Formula; Case; Method; Mean distance from germanium in the sixth atomic layer to its bonded host neighbours [Å]; Mean length of the Ge atom's bonds to the host (in the ninth atomic layer) [Å]
hydrogen-terminated Si(001)-2×1 surface, in-plane strain −3.0% (positive = tensile); neutral Ge atom on Si's site, 2.22 nm² cell; r2SCAN+rVV10; 2.36; 2.36